DFT results

Compound	Symmetry	System	Method	Remark	Result
Ga₂IrBa	Cmcm, no. 63	-	HSE06	doubtful	DOS within ~0.2 eV of EF 0.393 states/eV per atom
Ni₂Fe₂CoMn	P2/m, no. 10	-	PBEsol	doubtful	DOS within ~0.2 eV of EF 1.252 states/eV per atom; degree of spin polarisation around EF 32.14 %
InNi₂	Cmcm, no. 63	-	r2SCAN	-	DOS within ~0.2 eV of EF 0.688 states/eV per atom; relative energy E_rel (reference: P63/mmc structure) -19.30 meV per atom
Zn₂Pt₃V	P4/mmm, no. 123	+1.6% (001) biaxial strain	BLYP	-	DOS within ~0.2 eV of EF 0.549 states/eV per atom
TiNb₄TaC₃	Cm, no. 8	-	r2SCAN	-	DOS within ~0.2 eV of EF 0.308 states/eV per atom
TiZnAl	P63/mmc	+1% uniaxial strain along [1-100]	PBEsol	doubtful	DOS within ~0.2 eV of EF 0.509 states/eV per atom
Cu₂CaAs₂	P4/nmm, no. 129	-	r2SCAN	-	DOS within ~0.2 eV of EF 0.279 states/eV per atom
AgPt₂Sc₃	P4/mmm, no. 123	-	mBEEF	-	DOS within ~0.2 eV of EF 0.577 states/eV per atom